First-principles data

At the WC level, orthorhombic MgCd₂SSe₂ [Cmc2₁] (remark: doubtful: it includes the strain energy of another functional's geometry) shows a formation enthalpy of -0.82 eV/atom.
According to PET-MAD-S 1.6+D3(BJ) (machine-learned potential), SnPtS2Se2 [C2/m] has a formation enthalpy of -0.48 eV/atom.
According to rev-vdW-DF2, tetragonal Mo₄Ru [I4/m] (remark: doubtful: it includes the strain energy of another functional's geometry) has a formation enthalpy of 0.10 eV/atom.
According to HSE, rhombohedral SrAg₂Se₂ [R3̄m] has a formation enthalpy of -0.94 eV/atom.
According to DFT-LDA, orthorhombic HgSiS [Pmn2₁] has a formation enthalpy of -0.14 eV/atom.
At the HSE level, TiNb2TaC3 [R3m] (remark: doubtful: it includes the strain energy of another functional's geometry) shows a formation enthalpy of -0.74 eV/atom.
According to HSE, hexagonal PtCo₂Cu₃ [P6̄m2] has a formation enthalpy of -0.02 eV/atom.
At the MACE-MPA-0 (machine-learned potential) level, monoclinic Ba₂LaNbO₆ [C2/m] shows a formation enthalpy of -3.13 eV/atom.
At the r²SCAN+rVV10 level, PbCu2SiSe2Te2 [C2] shows a formation enthalpy of -0.23 eV/atom.
According to rSCAN, Ca2MgAl2Se6 [P1] (remark: doubtful: it includes the strain energy of another functional's geometry) has a formation enthalpy of -1.43 eV/atom.
According to GGA-PBEsol, trigonal ZrN₂O₆F₂ [P3̄m1] (remark: doubtful: it includes the strain energy of another functional's geometry) has a formation enthalpy of -1.06 eV/atom.
At the BEEF-vdW level, HfZr2Pd [P4/mmm] shows a formation enthalpy of -0.35 eV/atom.
At the SCAN+rVV10 level, rhombohedral MgLu₂SiO₆ [R3̄] shows a formation enthalpy of -3.50 eV/atom.
According to WC, tetragonal KTl₂TaSe₄ [I4̄2m] has a formation enthalpy of -0.71 eV/atom.
At the r²SCAN level, PbHgSnS3 [P3m1] (remark: doubtful: it includes the strain energy of another functional's geometry) shows a formation enthalpy of -0.39 eV/atom.
At the PET-OMAD-S (machine-learned potential) level, orthorhombic AgInAu [Ima2] shows a formation enthalpy of -0.08 eV/atom.